DFT (r2SCAN) run on Ag2InGa (space group R-3m) finished: mean atomic volume = 19 Å³/atom